Computed values

Task: estimate the PBE0 result for Ba3SrSi8 (space group R32) (remark: doubtful: it includes the strain energy of another functional's geometry).
Answer: energy of mixing from BaSi2 and SrSi2 in the P4332 structure 1.122 meV/atom